First-principles data

r²SCAN predicts that a neutral Te vacancy in tetragonal Ti₅Te₄ (space group I4/m) (titanium-rich, 27 atoms/cell) has an E_form of 2.17 eV.
r²SCAN predicts that the neutral Cs self-interstitial in rhombohedral In₂LaCsBr₆ (space group R3) (relative to the pure elements, supercell of 30 atoms) has an E_form of -0.76 eV.
SCAN+rVV10 predicts that a neutral Pt-on-Rh antisite defect in trigonal In₃Pt₂RhMg₃ (space group P31m) (relative to the pure elements, supercell of 54 atoms) (remark: doubtful: it includes the strain energy of another functional's geometry) has an E_form of -0.49 eV.
r²SCAN gives a neutral Sb vacancy in orthorhombic NiSbO₂ (space group C222₁) (relative to the pure elements, supercell of 32 atoms) an E_form of 0.10 eV.
r2SCAN+D3(BJ) gives a neutral Ti vacancy in monoclinic TiCsTe₂ (space group C2/c) (relative to the pure elements, supercell of 32 atoms) (remark: doubtful: it includes the strain energy of another functional's geometry) an E_form of 2.53 eV.
r²SCAN predicts that the neutral La self-interstitial in tetragonal Bi₉La₂Sr (space group P4/mmm) (relative to the pure elements, supercell of 24 atoms) (remark: doubtful) has an E_form of 0.15 eV.
HSE06+D3(BJ) gives neutral Li in an interstitial position in trigonal ordered TaPtSe₂.₅Te₁.₅ (space group P3m1) (relative to the pure elements, supercell of 36 atoms) (remark: doubtful: it includes the strain energy of another functional's geometry) an E_form of -1.59 eV.
GGA-PBEsol predicts that a neutral W vacancy in Zr3WN6 (space group Cmc21) (40-atom cell, from the pure elements) has an E_form of 4.25 eV.